DFT results

[PET-MAD (a learned potential)] a Σ3 twist (110) grain boundary in Mo with S for its tight atom, in a 2-fold cell: segregation energy per defect = -0.795 eV, boundary energy = 0.35 J/m², excess volume = 0.354 Å